Calculated properties

K₂BaHfW₂O₉ (P3m1) by r2SCAN → energy of formation -2.75 eV/atom